Calculated properties

HSE06 ΔSCF on r²SCAN+rVV10 geometries run on aminated monoclinic HfO2(001), with 3.8 bridging NH2 and 3.8 bridging OH per nm², surface Hf atom (bonded to 5 O and N, and to S of the adsorbate; 1.2 Å below the adsorbate-free surface's top heavy atom) beside intact adsorbed EtSH, coverage 0.95 per nm² (remark: its lab check passed, but had no case like this; the surface is metastable, as it has a lower form; less sure for a transition metal in a compound) finished: Hf 4f7/2 binding energy shift relative to the substrate peak = -0.20 eV